## tetragonal OSn, complex of substitutional Na on the Sn site and H at an interstitial site (Na_{Sn}–Hᵢ), charge 0, atom: Na with 4 O at 2.23 to 2.44 Å and 1 H at 2.34 Å, part of the defect
HSE06 ΔSCF on r2SCAN geometries results
remark: such values missed their lab check, which had only other elements
core-level Na 1s binding-energy shift (relative to Na on Sn's site at charge -1): 0.31 eV

## α-CaF₂, complex of substitutional Na on the Ca site and substitutional Y on the Ca site (NaCa–YCa), charge 0, atom: Na with 8 F at 2.37 to 2.52 Å, part of the defect
r2SCAN ΔSCF results
remark: such values missed their lab check, which had only other elements
core-level Na 1s binding-energy shift (relative to Na on Ca's site at charge -1): 0.50 eV
initial-state part of the Na 1s shift (relative to Na on Ca's site at charge -1): 0.51 eV
final-state (screening) part of the Na 1s shift (relative to Na on Ca's site at charge -1): -0.01 eV

## cuprite (Cu₂O), complex of substitutional Na on the Cu site and substitutional Na on the Cu site (NaCu–NaCu), charge 0, atom: Na with 4 O at 2.19 to 2.44 Å, part of the defect
r2SCAN ΔSCF results
remark: such values missed their lab check, which had only other elements
core-level Na 1s binding-energy shift (relative to Na on Cu's site at charge 0): -0.17 eV
initial-state part of the Na 1s shift (relative to Na on Cu's site at charge 0): -0.35 eV
final-state (screening) part of the Na 1s shift (relative to Na on Cu's site at charge 0): 0.18 eV

## quartz (O₂Si) in P3₂21, trigonal, complex of substitutional Mg on the Si site and Na at an interstitial site (Mg_{Si}–Naᵢ), charge -1, atom: Na with 7 O at 2.14 to 2.74 Å and 1 Mg at 2.63 Å, part of the defect
PBEsol ΔSCF on r2SCAN geometries results
remark: such values missed their lab check, which had only other elements
core-level Na 1s binding-energy shift (relative to interstitial Na at charge +1): -2.53 eV